At the r²SCAN with semicore states level, an O atom (bonded to 3 In and 1 Ga at 1.90 to 2.28 Å) in InGaZnO₄ in the amorphous phase (defect-free, quenched sample 2) (remark: such values missed their lab check; a learned potential made the glass) shows a ¹⁷O C_Q of 3.11 MHz.